Calculated properties

With r²SCAN, we obtain for C14 MoBe2 a DOS(EF) of 0.31 per eV per atom.